DFT results

At the r²SCAN+rVV10 level, CoSeBr in Pmmn shows a cell volume per atom of 20.9 A^3/atom.